Computed values

Calculations on BeMoB in P-6m2, hexagonal with anisotropic Eliashberg theory in PBEsol yield a superconducting temperature by anisotropic Eliashberg theory of 0.1 K.
With anisotropic Eliashberg theory in PBEsol, we obtain for ReWLu in Imma, orthorhombic a superconducting temperature by anisotropic Eliashberg theory of 0.0 K.
Calculations on CdAgPd2 in I4/mmm, tetragonal with anisotropic Eliashberg theory in PBEsol yield a superconducting temperature by anisotropic Eliashberg theory of 0.0 K.
Calculations on AgTcZr2 in P4/mmm, tetragonal with anisotropic Eliashberg theory in PBEsol yield a superconducting temperature by anisotropic Eliashberg theory of 2.9 K.
With anisotropic Eliashberg theory in PBEsol, we obtain for Th2C2N in C2/m, monoclinic a superconducting temperature by anisotropic Eliashberg theory of 0.9 K.
Calculations on BiPtCa in F-43m, cubic with anisotropic Eliashberg theory in PBEsol yield a superconducting temperature by anisotropic Eliashberg theory of 0.4 K.
Experiment gives Nb2CS2 (Tm2S2C type) a superconducting temperature of 7.6 K. With anisotropic Eliashberg theory in PBEsol, we obtain for 1T-Nb2CS2 a superconducting temperature by anisotropic Eliashberg theory of 1.3 K.
Calculations on IrBaP in P213, cubic with anisotropic Eliashberg theory in PBEsol yield a superconducting temperature by anisotropic Eliashberg theory of 0.0 K.
With anisotropic Eliashberg theory in PBEsol, we obtain for Hf2Si in I4/mcm, tetragonal a superconducting temperature by anisotropic Eliashberg theory of 0.0 K.
Calculations on BeNbSi in P63/mmc, hexagonal with anisotropic Eliashberg theory in PBEsol yield a superconducting temperature by anisotropic Eliashberg theory of 0.6 K.
Calculations on Pd6SiAs2 in P-62m, hexagonal with anisotropic Eliashberg theory in PBEsol yield a superconducting temperature by anisotropic Eliashberg theory of 0.5 K.
With anisotropic Eliashberg theory in PBEsol, we obtain for ZnSr2Si3 in Imm2, orthorhombic a superconducting temperature by anisotropic Eliashberg theory of 1.1 K.
Calculations on AlB2 in P6/mmm, hexagonal with anisotropic Eliashberg theory in PBEsol yield a superconducting temperature by anisotropic Eliashberg theory of 2.5 K.
Calculations on Zr2YAs3 in P-3m1, trigonal with anisotropic Eliashberg theory in PBEsol yield a superconducting temperature by anisotropic Eliashberg theory of 0.5 K.
With anisotropic Eliashberg theory in PBEsol, we obtain for LuYAg2 in Fm-3m a superconducting temperature by anisotropic Eliashberg theory of 0.0 K.
Calculations on Bi2OsZr6 in P-62m, hexagonal with anisotropic Eliashberg theory in PBEsol yield a superconducting temperature by anisotropic Eliashberg theory of 6.0 K.